Calculated properties

With HSEsol, we obtain for Sc2GeTe (P63/mmc, No. 194) an electronic density of states near the Fermi level (within about 0.2 eV) of 0.119 states/eV per atom. With HISS, we obtain for Mg3ZnSe2Te2 (Amm2) a calculated smallest valence-to-conduction band gap at the same k-point of 2.695 eV. With SOGGA, we obtain for chalcopyrite CuTlTe2 a ΔHf of -0.04 eV per atom. Measurements on CuTlTe2 (phase not stated) find a formation enthalpy of -72.6 kJ/mol, or -0.188 eV/atom (298 K, EMF). Calculations on RhSi2 (Fm-3m) with OFR2 yield a ΔHf of -0.47 eV per atom.